compound	space group	case	theory	remark	surface energy γ [J m⁻²]
cubic Co₁₇Ni₁₂	No. 217	(110)-oriented surface	DFT-r2SCAN	-	2.22
rhombohedral Mg₁₇V₆O₃₂	No. 166	(213̄1)-oriented surface	DFT-r2SCAN	-	1.29
orthorhombic ErScS₃	No. 62	(121)-oriented surface	DFT-r2SCAN	-	0.74
orthorhombic RbGa₃O₅	No. 33	(021)-oriented surface	DFT-r2SCAN	-	1.01
monoclinic V₃O₇	No. 12	(001)-oriented surface	DFT-r2SCAN	-	0.23
tetragonal TlLaW₂O₈	No. 82	(123)-oriented surface	DFT-r2SCAN	perhaps lowered by a distortion	0.46
triclinic Mg₁₆Cd₇Sb₂Te₂₃	No. 1	(010)-oriented surface	DFT-r2SCAN	-	0.30
rhombohedral Ag₄ScSn₃Te₈	No. 166	(112̄3)-oriented surface	DFT-r2SCAN	-	0.34